formula & case & method & remark & passivation reaction energy (negative if exothermic) exchanging atoms with graphite and H2 molecules (Fermi level at mid-gap of Si) [eV] & energy of passivation by CH$_{4}$ with elimination of 1/2 H$_{2}$ (E$_{F}$ midway between the Si VBM and CBM, negative if exothermic) [eV] \\
\hline
Si dangling bond (backed by two Si and one O) with added CH3 near the interface of HfO2/SiO2 on Si(001) & 0.6 Å below the upper SiO$_{2}$/Si(001) interface (interface 1), in the Si & r2SCAN meta-GGA & one site in one model; the site was built around H, so may be tight; a lower structure may be missing; not checked against measurements & -1.66 & -0.42 \\